r2SCAN+rVV10 shifted to the HSE06 gap predicts that ErOCl in R-3m has a no(589 nm) of 1.88 and a real part of the refractive index for E ∥ c at 589 nm of 1.86.